DFT results

- interstitial boron just below the tungsten (100) surface, B areal density 1.2 nm⁻², energetically preferred site in the top 2.15 Å of the solid: rev-vdW-DF2 (remark: a host atom moved far off its site) height of the boron atom over the uppermost atoms of the pristine surface -0.75 Å, r(B–nearest W) 2.18 Å, Bader charge on B -0.92 e
- atomic boron occupying a subsurface interstice of cobalt/silicon-terminated CoSi₂(110), B areal density 1.2 nm⁻², energetically preferred site in the top 2.15 Å of the solid: rev-vdW-DF2 (remark: a host atom moved far off its site) height of the boron atom over the uppermost atoms of the pristine surface -0.61 Å, r(B–nearest Co) 1.99 Å, r(B–nearest Si) 2.04 Å, Bader charge on B -0.58 e